crystal; space group; system; theory; remark; result
hexagonal La₂O₃; P3̄m1, #164; defect pair of germanium replacing lanthanum and silicon replacing lanthanum, charge -1, spin 1/2, about C1 symmetry, nucleus: La with 7 O at 2.36 to 2.80 Å, 3.41 Å from the atom with the most spin; r2SCAN on HSE06 geometries; this charge is never the stable one; atomic spin population (Voronoi partitioning) 0.030 electrons
m-HfO₂; -; defect pair of nitrogen replacing oxygen and tantalum replacing hafnium, charge -1, spin 1/2, on the O site with 4 Hf at a mean 2.20 Å, about C1 symmetry, nucleus: Ta with 6 O at 2.05 to 2.24 Å and 1 N at 2.12 Å, part of the defect and with the most spin; DD-PBE0 on HSE06 geometries; -; atomic spin population (Voronoi partitioning) 0.643 electrons
monoclinic ZrO2; P21/c; C on O's site next to Nb on Zr's site, charge -2, spin 1/2, on the O site with 4 Zr at a mean 2.21 Å, about C1 symmetry, nucleus: Zr with 7 O at 2.06 to 2.27 Å, 3.46 Å from the atom with the most spin; PBEsol on HSE06 geometries; -; atomic spin population (Voronoi partitioning) 0.015 electrons
InGaZnO₄; P2/m, #10; defect pair of tungsten replacing indium and a gallium vacancy, Ga and Zn ordered in rows, charge -1, spin 1/2, on the In site with 6 O at a mean 2.19 Å, about C1 symmetry, nucleus: W with 6 O at 1.80 to 2.10 Å, part of the defect and with the most spin; DD-PBE0 on HSE06 geometries; sensitive to the k-mesh; atomic spin population (Voronoi partitioning) 0.774 electrons
rutile GeO₂; P4₂/mnm, #136; molybdenum replacing germanium, charge +1, spin 1/2, about D2h symmetry, nucleus: Mo with 6 O at 1.92 to 1.94 Å, part of the defect and with the most spin; PBEsol on HSE06 geometries; -; atomic spin population (Voronoi partitioning) 0.761 electrons
Si; -; substitutional chlorine atom, charge 0, spin 1/2, about C1 symmetry, nucleus: Si with 3 Si at 2.31 Å, 4.35 Å from the atom with the most spin; r2SCAN on HSE06 geometries; may be spin-contaminated; atomic spin population (Voronoi partitioning) -0.357 electrons
GaN; -; defect pair of fluorine replacing nitrogen and zinc replacing gallium, charge 0, spin 1/2, about C1 symmetry, nucleus: F with 2 Ga at 1.98 to 1.99 Å and 1 Zn at 2.20 Å, part of the defect, 2.64 Å from the atom with the most spin; hybrid DFT (HSE06); this charge is never the stable one; "atomic spin population (Voronoi partitioning) 0.129 electrons; PAW-sphere s spin population of the atom 0.013 electrons; PAW-sphere p spin population of the atom 0.032 electrons"
ZrSiO₄; I4₁/amd, #141; defect pair of fluorine replacing oxygen and phosphorus replacing silicon, charge +1, spin 1/2, about Cs symmetry, nucleus: P with 3 O at 1.54 Å, part of the defect and with the most spin; hybrid DFT (HSE06); this charge is never the stable one; "atomic spin population (Voronoi partitioning) 0.498 electrons; PAW-sphere s spin population of the atom 0.112 electrons; PAW-sphere p spin population of the atom 0.224 electrons; d-orbital spin population in the atom's PAW sphere 0.048 electrons"